Calculated properties

| compound | symmetry | theory | ħω_p [eV] | vF,rms [×10⁵ m/s] | ρλ [×10⁻¹⁶ Ω m²] | minimum plasma frequency [eV] | ωp,max [eV] | product of resistivity and electron mean free path along the most favourable axis [×10⁻¹⁶ Ω m²] |
|---|---|---|---|---|---|---|---|---|
| In5 Nd1 Rh1 | P4/mmm, No. 123 | r2SCAN | 4.90 | 8.96 | 19.1 | 4.10 | 5.25 | 16.8 |
| Al6 Pd1 Rh5 | Immm, No. 71 | r2SCAN | 4.45 | 4.62 | 15.1 | 4.14 | 4.69 | 12.5 |
| La1 Ru1 Sc2 | P4/mmm, No. 123 | r2SCAN | 3.98 | 4.31 | 14.2 | 2.98 | 4.39 | 12.0 |
| Ba2 Ge1 In3 Pt4 | P-4m2, No. 115 | r2SCAN | 3.83 | 5.28 | 19.1 | 2.32 | 4.39 | 14.8 |